DFT results

reaction Ru(CH3)Cp(CO)2* + H* → RuCp(CO)2* + CH4* on Ru(0001); r2SCAN+rVV10//rev-vdW-DF2 (remark: this method puts whole depositions too far uphill); reaction energy (each species adsorbed separately) -0.69 eV
reaction Mo(PhEt)* → Mo(cyclo[C(CHCH3)CHCHCHCHCH])* + H* on Mo(110), PhEt: ethylbenzene; RPBE//rev-vdW-DF2 (remark: this method puts whole depositions too far uphill); reaction energy (each species adsorbed separately) -0.12 eV
(2×1)-reconstructed Si(100) carrying one H on every dimer atom, etch step (*Si)SiCl3 → *SiCl + SiCl2(g) (SiCl2 leaving; once the site has reacted with 2 HCl), 1.18 nm² surface cell; HSE06-D3(BJ)//r2SCAN+rVV10 (remark: not checked against measurements); reaction energy (to the adsorbed products, before desorption) 1.55 eV
OH-terminated amorphous SiO2 (4.1 OH nm⁻²), reaction O-H* + SiH3Cl → O-SiH3* + HCl, 1.45 nm² supercell; HSE06-D3(BJ)//r2SCAN+rVV10 (remark: not checked against measurements; one patch of a glass that a learned potential made; the reference surface relaxed to a lower form; the slab has a lower form); reaction energy (from the separated reactants to the adsorbed products) -0.51 eV; reaction energy (from the separated reactants to the separated products) -0.10 eV; desorption energy of the gaseous product 0.42 eV
decomposition step of surface-bound cyclic CH(CH2CH3)CH2CH2CH2CH2 to cyclic C(CH2CH3)CH2CH2CH2CH2 plus adsorbed H on Ir(211); RPBE//rev-vdW-DF2 (remark: not checked against measurements); reaction energy (each species adsorbed separately) -0.19 eV
a-SiC:H with 42 at.% H (modeled as Si40C44H60), reaction Si-Si + H2 → Si-H + H-Si of one molecule with one Si-Si bond, for cleavage of one 2.4 Å bond chosen for its low TS energy, with attack on Si bound to 3 C and 1 Si, the leaving-group Si joined to 3 C and 1 Si at 96°, 101° and 118° to the cleaved bond; rev-vdW-DF2 on r2SCAN+rVV10 geometries (remark: the same calculation in r2SCAN+rVV10 missed its lab check on reaction energies; the glass is a bond-switching model); reaction energy (from the free gas and the empty glass, negative if favourable) 0.51 eV
the reaction HCHO* → HCO* + H* on Rh(211); r2SCAN+rVV10//rev-vdW-DF2 (remark: not checked against measurements; the slab's lower magnetic state isn't used); reaction energy (each species adsorbed separately) -0.66 eV
OH-terminated amorphous HfO2 (6.7 OH nm⁻²), reaction [C4H10O3P]* + Ru(tmm)(CO)3 → [C4H10O3P]Ru(tmm)(CO)2* + CO (Ru(tmm)(CO)3 = tricarbonyl(trimethylenemethane)ruthenium) at a full inhibitor layer of butylphosphonic acid (bound by BuPO3H2 + OH* → PC4H10O3* + H2O; 3.3 per nm²), less one molecule per cell,, 1.19 nm² supercell; rev-vdW-DF2//r2SCAN+rVV10 (remark: not checked against measurements; one patch of a glass that a learned potential made); reaction energy (from the separated reactants to the adsorbed products) 0.77 eV